Computed values

AgTi3 (I4/mmm)
functional: PBEsol
formation energy from the elements: 0.05 eV per atom

LiIrGa2 (Fm-3m)
functional: LDA
formation energy from the elements: -0.52 eV per atom

TiCu2Ga (Fm-3m)
functional: PET-OMAD-S (machine-learned potential)
formation energy from the elements: -0.27 eV per atom

Ni3Ti2S2 (R-3m)
functional: PET-OMat-S (machine-learned potential)
formation energy from the elements: -0.45 eV per atom

ordered W0.5Mo0.5N (P-6m2)
functional: PET-OMAD-S (machine-learned potential)
formation energy from the elements: -0.51 eV per atom

LuCdGe (P63mc)
functional: PBEsol
formation energy from the elements: -0.40 eV per atom

PtRuAgAl (F-43m)
functional: PET-OMat-S (machine-learned potential)
formation energy from the elements: -0.16 eV per atom

TiTaC (R3m)
functional: r2SCAN+SOC
remark: doubtful: it includes the strain energy of another functional's geometry
formation energy from the elements: -0.69 eV per atom

LiBGeO4 (I-4)
functional: WC
formation energy from the elements: -2.21 eV per atom

LaRhSi3 (I4mm)
functional: PET-OMat-S (machine-learned potential)
formation energy from the elements: -0.84 eV per atom

tetragonal BaWO4
functional: LAK
remark: doubtful: it includes the strain energy of another functional's geometry
formation energy from the elements: -2.97 eV per atom
measured: formation enthalpy -407 kcal/mol, or -2.94 eV/atom (298 K)

3R-CaSi2 (R-3m)
functional: LDA
formation energy from the elements: -0.45 eV per atom
measured: CaSi2 (C12, R-3m): formation enthalpy -151 kJ/mol (298 K)